First-principles data

At the r2SCAN+rVV10 level, Mo adatom on suspended graphene with a 5-7 tilt grain boundary (misorientation angle 21.8°) (where it lands) (remark: the spin state depends on the k-mesh) shows a Hirshfeld moment of Mo of 4.69 μB and a net spin moment of 5.01 μB.

At the ωB97M-V//ωB97X-D3(BJ) level, Br⁻ production by DEA to gas-phase RuBr2(CO)2 with RuBr(CO)2 as the neutral fragment (remark: not checked against measurements) shows a thermochemical threshold energy at 0 K of -0.91 eV.

At the DFT-r2SCAN level, an O atom (bonded to 4 Zn; 3.27 Å from the defect) at an O vacancy holding one H (charge +1; as H on metal; the missing O was bonded to 1 In, 1 Ga and 2 Zn; nearest metals Zn at 2.0 Å, Zn at 2.0 Å, In at 2.2 Å, Ga at 2.5 Å and Zn at 3.4 Å) in amorphous indium gallium zinc oxide with an atomic ratio of In:Ga:Zn = 1:1:2 (remark: not checked against measurements; a learned potential made the glass; without the cell's charged background, about 0.2 eV higher per unit of positive charge; with the core hole its sign may differ) shows an initial-state O 1s binding-energy shift (relative to its element's mean in the defect-free film) of 0.13 eV and an initial-state O 1s binding-energy shift (relative to the same atom without the defect) of 0.09 eV.

According to r2SCAN+rVV10, an unsupported (111) nanosheet comprising 5 cationic layers of orthorhombic Pca21-ZrO2 (polar axis c, with 1 × (O replaced by 2 Cl) on each face per 46 Å² cell) (remark: not checked against measurements; it may have no barrier to the lower form; only metastable; the k-mesh can miss a band edge) has an ionisation energy (polarization's positive face) of 6.35 eV, an ionisation energy (polarization's negative face) of 7.94 eV, an electron affinity (polarization's positive face) of 3.46 eV, an electron affinity (polarization's negative face) of 5.06 eV and a calculated band gap (counting any surface states) of 2.88 eV.

At the r2SCAN on HSE06 geometries level, the point defect Ni_i in α-gallium nitride (charge +1, spin 1/2, about Cs symmetry, nucleus: Ga with 4 N at 1.90 to 2.10 Å and 1 Ni at 2.31 Å, 2.31 Å from the atom with the most spin, mean of 2 alike) (remark: the isotropic part lacks core polarization; in a test radical the isotropic part was over 25% off the all-electron value) shows an isotropic ⁶⁹Ga hyperfine coupling a of -37.6 MHz and an axial ⁶⁹Ga hyperfine coupling b (A∥ = a + 2b) of 2.88 MHz.

According to DFT-r2SCAN, an O atom (neighbours Zn at 1.96 Å (which has 4 O), Zn at 2.03 Å (4 O), Zn at 2.05 Å (4 O), Zn at 2.10 Å (4 O)) in amorphous Ga-Zn mixed oxide with a molar Ga-to-Zn ratio of 1:5 (defect-free, quenched sample 2) (remark: not checked against measurements; a learned potential made the glass) has an initial-state O 1s binding-energy shift (relative to its element's mean in the defect-free film) of 0.01 eV.

According to transition-state theory on rev-vdW-DF2//r2SCAN+rVV10, TiCl4 adsorbed on a full inhibitor layer of bis(dimethylamino)dimethylsilane (bound by SiMe2(NMe2)2 + H* → SiC4H12N* + C2H7N; 2.0 per nm²), less one molecule per cell, on a-TiO2 (4.1 OH/nm²) (1.46 nm² cell) (remark: not checked against measurements; one patch of a glass that a learned potential made; with estimated vibrations) has a Arrhenius activation energy of molecular desorption (250 °C) of 0.82 eV, a log10 of the rate constant of molecular desorption in s⁻¹ (150 °C) of 7.2, a log10 of the rate constant of molecular desorption in s⁻¹ (250 °C) of 9.1 and a log10 of the rate constant of molecular desorption in s⁻¹ (350 °C) of 10.4.

According to DFT-r2SCAN, random fcc Al0.917Zn0.083 alloy sheared on (111) by half of 1/6[11-2] (without segregation) (remark: not checked against measurements) has a generalized stacking fault energy of 208 mJ/m².

At the HSE06 (partly with r2SCAN force constants) + T-matrix and Boltzmann transport level, the point defect B_C in 4H-silicon carbide (No. 186) (4H polytype, quasi-cubic (k) C site, charge -1, no free-carrier scattering, 1e20 defects/cm³, averaged over directions) (remark: the same calculation in r2SCAN missed its lab check on dopants that give free carriers; the defect's scattering is probably a little low; the change in the bonds probably reaches beyond the atoms calculated) shows a lattice thermal conductivity at 300 K (free paths limited by boundaries to 20 nm) of 31.7 W/(m K), a lattice thermal conductivity at 300 K (free paths limited by boundaries to 100 nm) of 90.1 W/(m K) and a lattice thermal conductivity at 300 K (free paths limited by boundaries to 1000 nm) of 225 W/(m K).

According to transition-state theory on PBEsol with r2SCAN+rVV10's prefactor, one Mo atom adsorbed on the Cu(100) slab with an applied equibiaxial tensile strain of 3% (remark: not checked against measurements; the prefactor is assumed, and may be tenfold off) has a rate per path of exchange with a surface atom (25 °C) of 990000 s⁻¹, a rate per path of exchange with a surface atom (100 °C) of 2e+07 s⁻¹, a rate per path of exchange with a surface atom (250 °C) of 5.9e+08 s⁻¹ and a rate per path of exchange with a surface atom (400 °C) of 3.9e+09 s⁻¹.

At the vdW-DF2 level, SiH2Cl2 adsorbate on the clean (0001) surface of cobalt (coverage 1.19 per nm², reacted: split into SiCl2 (on Co) and 2 × H (on Co), 2 Si-H bonds opened) (remark: the same calculation in r2SCAN+rVV10 missed its lab check) shows a reactive adsorption energy from the gas (negative if exothermic) of -1.03 eV.

According to HSE06 ΔSCF on r2SCAN+rVV10 geometries, a C atom (in C6H15HfN2; bonded to 2 H, N and C) of the adsorbed product of the step O-Hf(NEtMe)3* → O-Hf(NEtMe)(NMeCHMe)* + HNEtMe (earlier: Hf(NEtMe)4 binds at O-H and loses NEtMe as HNEtMe) on hydroxylated (-111) surface of monoclinic HfO2 with 2.3 terminal and 2.3 bridging OH groups per nm² (coverage 0.76 per nm²) (remark: its lab check passed, but had no case like this; the product may have lower forms) has a core-level C 1s binding energy (from the vacuum level of the adsorbate-free surface, calibrated to one measured line) of 290.80 eV.

According to LAK, Pt3Ga (P4/mbm) (r2SCAN structure) has a ballistic conductance per area (across the (001) plane) of 0.400 ×10¹⁵ S/m², a ballistic conductance per area (across the (100) plane) of 0.533 ×10¹⁵ S/m², a ballistic conductance per area (across the (110) plane) of 0.535 ×10¹⁵ S/m², a ballistic conductance per area (across the (101) plane) of 0.516 ×10¹⁵ S/m² and a ballistic conductance per area (across the (111) plane) of 0.519 ×10¹⁵ S/m².

According to r2SCAN+rVV10, diamond(100)(2×1) + 4.0 F/nm², adsorbed on the bare symmetric-dimer surface (1.01 nm² cell) (remark: r2SCAN+rVV10's magnetism here may be an artefact) has a mean Bader charge before the modification (surface C bonded to 1 F of the added atoms) of -0.04 e, a mean Bader charge after the modification (surface C bonded to 1 F of the added atoms) of 0.63 e, a mean length of the intact back bonds to C before the modification (surface C bonded to 1 F of the added atoms) of 1.469 Å and a mean length of the intact back bonds to C after the modification (surface C bonded to 1 F of the added atoms) of 1.558 Å.

At the RPBE level, Au_6/ZrN(100) (clean surface) (lowest form found, unreacted with the surface) (remark: the same calculation in r2SCAN+rVV10 missed its lab check; a larger cell may hold a lower, longer shape; the program warned about an electronic state) shows an energy to detach one atom as an isolated adatom of -0.30 eV.

According to LAK on r2SCAN geometries, a Zn atom (bonded to 4 O; 2.93 Å from the defect) at interstitial H (charge -1; as H on metal; nearest metals Zn at 1.7 Å, In at 1.8 Å, Zn at 2.9 Å, Ga at 3.2 Å and In at 3.4 Å) in amorphous InGaZnO4 quenched at 270 K/ps (remark: such values missed their lab check; a learned potential made the glass; usually not the lowest form at this charge; includes a lasting rearrangement of the glass) has a quadrupole coupling C_Q of ⁶⁷Zn of 13.5 MHz.

According to r2SCAN + Boltzmann transport, C1-structure CoSi2(111) with Si termination and one Ti adatom per simulation cell (cut with its top layer 0.77 Å above the next (Co) layer, 147 Å² surface cell) (remark: this method missed its lab check on pure metals) has a diffuseness 1 - p of electron scattering (share of drift momentum lost, 0 if specular) of 0.582, an added resistivity times thickness per surface of a thick film of 10.99 μΩ cm nm, a diffuse-scattering cross-section per defect of 39.4 Å² and a rise in resistivity times thickness over the clean surface's, scaled to one defect per nm² of 7.44 μΩ cm nm.

At the rev-vdW-DF2 level, AlF3 on W(110) (remark: this method missed its lab check) shows an adsorption energy (negative if bound) of -1.97 eV and a formation energy (against Al(s), HF(g) and H2(g)) of -5.69 eV.

At the transition-state theory on r2SCAN+rVV10 level, the reaction SiH4(g) → SiH3* + H* (dissociative adsorption) at two bonded surface atoms (bare Ge and bare Ge) on otherwise H-covered Si(110) (1.25 nm² cell) (remark: this method missed its lab check on barriers) shows a log10 of the rate constant of crossing the barrier in s⁻¹ (from the adsorbed state, 800 °C) of 8.6.

At the r2SCAN+rVV10 level, an O atom (in C13H17HfO4; bonded to 2 O) of the adsorbed product of the step O-Hf(MeCp)2(OMe)* + O3 → O-Hf(MeCp)(OMe)(MeCpO3)* (earlier: Hf(MeCp)2Me(OMe) binds at O-H and loses Me as CH4) on α-cristobalite SiO2(101) with 4.9 single silanols per nm² (coverage 0.61 per nm²) (remark: the product may have lower forms) shows a shortest bond length O-O of 1.44 Å, a longest bond length O-O of 1.45 Å and a height above the adsorbate-free surface's top heavy atom of 2.1 Å.

At the r2SCAN+rVV10 level, Ce:HfO2, tetragonal P42/nmc, 12.5% cation-site substitution, dopants ordered into adjacent cation planes in turn perpendicular to the polar-phase b axis (stress-free, Hf28Ce4O64 cell) shows an effective coordination number of Ce of 7.8, a mean bond length of Ce of 2.301 Å, an effective coordination number of Hf of 6.5, a mean bond length of Hf of 2.140 Å, an effective coordination number of O of 3.3 and a mean bond length of O of 2.160 Å.

According to optB88-vdW//rev-vdW-DF2, the reaction ScCp2* + H* → Sc(Cp)* + CpH* on Al/Sc-terminated Al3Sc(111) (remark: the same calculation in rev-vdW-DF2 missed its lab check; only an estimate, as no saddle converged) has an activation barrier from the separately adsorbed reactants of 1.35 eV.

According to r2SCAN ΔSCF on HSE06 geometries, an O atom (bonded to 2 Si at 1.62 to 1.64 Å with an angle of 130°; 5.7 Å into the amorphous SiO2 from the interface) in a stack of a-Y2O3-coated a-SiO2 (remark: atoms' shifts narrowly missed their lab check; one small model of the interface; includes this model's interface dipole) has a core-level O 1s binding-energy shift (relative to the mean line inside the amorphous Y2O3) of 3.37 eV.

At the scalar-relativistic r2SCAN level, the Ni + Br system (two neutral atoms in free space) (lowest electronic state found, positive if the Br end is positive) shows a dipole moment (2 Å apart) of -3.52 D.